Simulation summary

r²SCAN's bands fitted to HSE06's (with spin-orbit coupling) gives triclinic ScTeSe in #2 (temperature: 600, bands: hse06, carriers: electrons, doping: 19) an energy gap Eg of the band structure used, at the HSE06+SOC level of 0.65 eV. r²SCAN's bands fitted to HSE06's (with spin-orbit coupling) predicts that rhombohedral Pb2P2Se6 in #148 (temperature: 600, bands: hse06, carriers: holes, doping: 19) has an energy gap Eg of the band structure used, at the HSE06+SOC level of 1.79 eV. r²SCAN's bands fitted to HSE06's (with spin-orbit coupling) gives Ag3NbSe4 in P-43m (temperature: 900, bands: hse06, carriers: electrons, doping: 19) an energy gap Eg of the band structure used, at the HSE06+SOC level of 2.14 eV. r²SCAN's bands fitted to HSE06's (with spin-orbit coupling) predicts that monoclinic HgCu2SiTe2S2 in #5 has an energy gap Eg of the band structure used, at the HSE06+SOC level of 0.96 eV.